Ga$_2$SSi [I$\bar{4}$2d, #122] | r2SCAN with the gap of HSE06, with independent particles | maximum refractive index over all polarization directions at a wavelength of 1550 nm: 3.22
chalcopyrite InGaP2 [I-42d] | r2SCAN with the gap of HSE06, with independent particles | maximum refractive index over all polarization directions at a wavelength of 1550 nm: 3.06
Au8GeS6 [Pna21] | r2SCAN with the gap of HSE06, with independent particles | maximum refractive index over all polarization directions at a wavelength of 1550 nm: 2.93
GaInMgS$_4$ [I$\bar{4}$, #82] | r2SCAN+rVV10 with the gap of HSE06, with independent particles | maximum refractive index over all polarization directions at a wavelength of 1550 nm: 2.27
Ga2GeSe [I-42d], gap: own, wavelength: 1550, height: 310 | r2SCAN with the gap of HSEsol, with independent particles | maximum refractive index over all polarization directions at a wavelength of 1550 nm: 3.51
C$_3$Mg$_2$ [C2/m, #12] | r2SCAN with the gap of HSE06, with independent particles | maximum refractive index over all polarization directions at a wavelength of 1550 nm: 3.32
GaAl3P4 [P-43m] | r2SCAN with the gap of HSE06, with independent particles | maximum refractive index over all polarization directions at a wavelength of 1550 nm: 2.79
Bi$_2$InO$_7$Ta [Imma, #74], gap: HSE06, wavelength: 1550, height: 310 | r2SCAN with the gap of HSE06, with independent particles | maximum refractive index over all polarization directions at a wavelength of 1550 nm: 2.40
BeS$_4$Zn$_3$ [P$\bar{4}$3m, #215] | r2SCAN with the gap of HSE06, with independent particles | maximum refractive index over all polarization directions at a wavelength of 1550 nm: 2.29